Simulation summary

## Ga2TeS [P3m1, no. 156], P3m1 order with 17% unlike pairs
MS-B86bl results
remark: doubtful: it includes the strain energy of another functional's geometry
relative energy vs. P63mc ordering: -0.706 meV per atom